Computed values

With DFT (r2SCAN), we obtain for Zn2IrRh3 (P4/mmm, #123) a spectral reflectance R(λ) at 450 nm of 67 %, a spectral reflectance R(λ) at 550 nm of 68 %, a spectral reflectance R(λ) at 633 nm of 69 % and a spectral reflectance R(λ) at 650 nm of 68 %.

With DFT (r2SCAN), we obtain for iridium monoboride (IrB) (P4/nmm, #129) a spectral reflectance R(λ) at 450 nm of 57 %, a spectral reflectance R(λ) at 550 nm of 58 %, a spectral reflectance R(λ) at 633 nm of 62 % and a spectral reflectance R(λ) at 650 nm of 62 %.

Calculations on BiCu4Sr2As3 (P-4m2, #115) with DFT (r2SCAN) yield a spectral reflectance R(λ) at 450 nm of 42 %, a spectral reflectance R(λ) at 550 nm of 37 %, a spectral reflectance R(λ) at 633 nm of 29 % and a spectral reflectance R(λ) at 650 nm of 30 %.

Calculations on Zn2Au5Pd (Pbam, #55) with DFT (r2SCAN) yield a spectral reflectance R(λ) at 450 nm of 51 %, a spectral reflectance R(λ) at 550 nm of 60 %, a spectral reflectance R(λ) at 633 nm of 68 % and a spectral reflectance R(λ) at 650 nm of 69 %.

With DFT (r2SCAN), we obtain for La2Pd3AuGe4 (P-4m2) a spectral reflectance R(λ) at 450 nm of 42 %, a spectral reflectance R(λ) at 550 nm of 49 %, a spectral reflectance R(λ) at 633 nm of 48 % and a spectral reflectance R(λ) at 650 nm of 50 %.

Calculations on Zn11HfMg (C2/m, #12) with DFT (r2SCAN) yield a spectral reflectance R(λ) at 450 nm of 67 %, a spectral reflectance R(λ) at 550 nm of 65 %, a spectral reflectance R(λ) at 633 nm of 61 % and a spectral reflectance R(λ) at 650 nm of 61 %.

Calculations on Sn7Y2La (Cmmm, #65) with DFT (r2SCAN) yield a spectral reflectance R(λ) at 450 nm of 65 %, a spectral reflectance R(λ) at 550 nm of 66 %, a spectral reflectance R(λ) at 633 nm of 66 % and a spectral reflectance R(λ) at 650 nm of 67 %.

With DFT (r2SCAN), we obtain for ErP (Fm-3m) a spectral reflectance R(λ) at 450 nm of 33 %, a spectral reflectance R(λ) at 550 nm of 35 %, a spectral reflectance R(λ) at 633 nm of 37 % and a spectral reflectance R(λ) at 650 nm of 37 %.